## RbGd2AgS4 (space group Cmcm)
r²SCAN+rVV10 results
mean atoms-in-molecules (AIM) basin volume for Rb: 25.4 Å3
mean atoms-in-molecules (AIM) basin volume for Ag: 19.2 Å3
mean atoms-in-molecules (AIM) basin volume for Gd: 17.0 Å3
mean atoms-in-molecules (AIM) basin volume for S: 29.8 Å3

## MgPd₆Pt₂ (space group P4₂/mnm)
DFT (r2SCAN) results
unscreened plasma frequency: 4.48 eV
vF,rms: 3.18 ×10⁵ m/s
resistivity–mean free path product (ρλ): 9.55 ×10⁻¹⁶ Ω m²
min. plasma freq.: 4.34 eV
largest principal plasma frequency: 4.55 eV
figure of merit ρλ along the optimal transport axis: 9.09 ×10⁻¹⁶ Ω m²

## Mg2In5 (space group I4/mmm)
DFT (r2SCAN) results
interband imaginary permittivity ε″ at 3 eV: 12
interband imaginary permittivity ε″ at 5 eV: 1.9

## Sr₂Al₃Ge₄ (space group Cmce)
DFT (r2SCAN) results
formation enthalpy: -0.4 eV per atom